Calculated properties

We ran DFT (PBEsol) on Sr$_{4}$Cu$_{4}$BiSb$_{3}$ (Imm2) and found that its longitudinal wave velocity of the polycrystalline aggregate is 3.935 km/s, its transverse elastic wave velocity in the polycrystal is 2.335 km/s and its elastic Debye temperature θ$_{D}$ is 261.4 K.
When the (111) Rb$_{2}$ReCl$_{6}$ surface (Fm-3m) (5.7 Å film) is calculated with r²SCAN+D3(BJ) (remark: not the ground state; doubtful: it includes the strain energy of another functional's geometry), the surface energy per unit area is 0.15 J/m2.
When the (010) Cs$_{2}$WO$_{2}$F$_{4}$ surface (C2/m) (12.3 Å film) is calculated with hybrid DFT (HSE06), the calculated E$_{g}$^dir is 4.172 eV.
When neutral V$_{\mathrm{Pd}}$ (next to 2 Al, 2 Hf and 8 Pd) in HfPd$_{8}$Al$_{2}$ (Immm) (33-atom cell) is calculated with DFT (r2SCAN), the electronic density of states near the Fermi level (within about 0.4 eV) is 0.310 states/eV per atom.
We ran r²SCAN+SOC on the (100) Nb$_{5}$Pd$_{2}$ surface (I4/mmm) (6.6 Å film) (remark: doubtful: it includes the strain energy of another functional's geometry) and found that its surface energy per unit area is 2.57 J/m2.
When BaPd$_{2}$Al$_{9}$ (P6/mmm) is calculated with DFT (r2SCAN), the electronic density of states near the Fermi level (within about 0.4 eV) is 0.331 states/eV per atom.
When the (010) Ga$_{2}$Al$_{2}$NP$_{3}$ surface (Cm) (3.7 Å film) is calculated with HISS, the calculated band-gap energy is 3.57 eV.
When Mn$_{\mathrm{Mo}}$ (next to 12 Al) in WMo$_{3}$Cu$_{2}$Al$_{10}$ (Cmmm) (1 in 6) is calculated with hybrid DFT (HSE06), the electronic density of states near the Fermi level (within about 0.4 eV) is 0.140 states/eV per atom, the spin polarization near the Fermi level is -18.28 %, the total magnetic moment per cell is 2.49 μ_B and the maximum site-projected spin moment is 3.425 μ_B.